DFT results

| Crystal | Space group | System | Method | Phonon frequency below which 50% of the heat is carried [cm⁻¹] | Phonon frequency below which 90% of the heat is carried [cm⁻¹] |
|---|---|---|---|---|---|
| half-Heusler TiIrSb | F-43m | at 600 K | r2SCAN meta-GGA | 68 | 135 |
| orthorhombic BaLaAgTe$_{2}$S | #63 | at 600 kelvin | r2SCAN+rVV10 | 35 | 90 |
| cubic ZnIr$_{2}$Te$_{4}$ | #227 | at 300 kelvin | r2SCAN+rVV10 | 36 | 98 |
| monoclinic IrSiSe | #14 | at 300 kelvin | r2SCAN meta-GGA | 66 | 120 |
| Er2MgSe4 | Fd-3m | at 300 K | r2SCAN+rVV10 | 29 | 75 |
| monoclinic YScO$_{2}$(O$_{2}$) | #8 | at 300 kelvin | r2SCAN meta-GGA | 95 | 217 |
| triclinic KAlAs$_{2}$O$_{7}$ | #2 | at 600 kelvin | r2SCAN meta-GGA | 105 | 438 |
| rhombohedral MnSeS | #160 | at 300 kelvin | r2SCAN+rVV10 | 72 | 124 |
| monoclinic AgCuF$_{4}$ | #14 | at 300 kelvin | r2SCAN meta-GGA | 53 | 175 |
| CaCrP2O7 | P-1 | at 300 K | r2SCAN+U | 73 | 252 |
| cubic Ga$_{4}$AsP$_{3}$ | #215 | at 600 kelvin | r2SCAN meta-GGA | 60 | 116 |
| tetragonal Al$_{2}$BiAs | #122 | at 300 kelvin | r2SCAN+rVV10 | 36 | 75 |
| orthorhombic Sr$_{2}$CaAs$_{2}$ | #72 | at 600 kelvin | r2SCAN+rVV10 | 66 | 212 |
| MgAs2O4 | P42/mbc | at 600 K | r2SCAN meta-GGA | 53 | 362 |
| monoclinic Sr$_{2}$MnTaO$_{6}$ | #14 | at 600 kelvin | r2SCAN+U | 70 | 360 |
| monoclinic Ba$_{3}$SrCa$_{2}$Te$_{6}$ | #12 | at 600 kelvin | r2SCAN+rVV10 | 41 | 82 |
| ZnCrP2O7 | P-1 | at 600 K | r2SCAN+U | 73 | 410 |
| Ba2Mg2CuP3 | P63/mmc | at 600 K | r2SCAN meta-GGA | 70 | 209 |
| orthorhombic magnesium oxide (MgO) | #72 | at 600 kelvin | r2SCAN meta-GGA | 121 | 302 |
| tetragonal In$_{2}$AsP | #122 | at 600 kelvin | r2SCAN+rVV10 | 34 | 73 |
| KEuIrH6 | F-43m, #216 | at a temperature of 300 K | r2SCAN meta-GGA | 46 | 68 |
| tetragonal BaLa$_{2}$CoS$_{5}$ | #140 | at 600 kelvin | r2SCAN meta-GGA | 40 | 136 |
| tetragonal Sr$_{2}$OTe | #129 | at 600 kelvin | r2SCAN+rVV10 | 57 | 157 |
| AlH3 | Cmcm | at 600 K | r2SCAN meta-GGA | 130 | 257 |